Calculated properties

The (11-20) surface plane of Mg2Pb2SnS5 (space group R3m, no. 160) (5.9 Å slab) was studied in r²SCAN, where its ionisation energy equals 4.67 eV.
Within HSE12s, the (010) surface plane of Ca2LaIr (space group Pnma, no. 62) (9.6 Å slab) is found to have a computed bandgap of 0.00 eV.
Within HISS, the (110) surface plane of Ta2MoN3 (space group Pmc2_1, no. 26) (8.2 Å slab) is found to have a density of electronic states g(E) within roughly 0.2 eV on either side of the Fermi level of 0.259 states/eV per atom.
A 2D sheet of HfSeH2 (space group R-3m, no. 166) (3-layer) was studied in r2SCAN+rVV10, where its electron band mass equals 0.62 mₑ.
Within HSE, chalcopyrite AgGaSe2 is found to have a computed widest band gap in the vicinity of the Fermi level of 1.418 eV and a computed gap between the highest occupied and lowest unoccupied levels of 1.418 eV. Measurements on it find a band gap of 1.8 eV.
Within HSE, a neutral N-on-B antisite in Ga3BN2As2 (space group Cm) (32-atom cell, from the pure elements) (remark: doubtful: it includes the strain energy of another functional's geometry) is found to have a ΔE_f of 4.47 eV.
CuAl6 (space group R-3) was studied in EAM (force field), where its average volume per atom equals 16.0 Å^3/atom.
Ba2IrO3 (space group Immm, no. 71) was studied in GGA-PBEsol (remark: without LO-TO splitting), where its highest Γ-point phonon frequency equals 730 1/cm.